With r²SCAN+rVV10, we obtain for monolayer GeS in the SnS structure (at +1% biaxial strain, uniform polarization reversal at fixed lattice, s is the path length over all atoms) (remark: not checked against measurements) a metal polar displacement (armchair, s = 0.23 Å) of 0.60 Å, a metal polar displacement (armchair, s = 0.47 Å) of 0.44 Å, a metal polar displacement (armchair, s = 0.72 Å) of 0.27 Å, a metal polar displacement (armchair, s = 1.21 Å) of 0.02 Å and a metal polar displacement (armchair, s = 1.57 Å) of 0.00 Å.